Calculated properties

r2SCAN run on Mg5Hf9N14 in C2/m finished: V/N = 11 Å³ per atom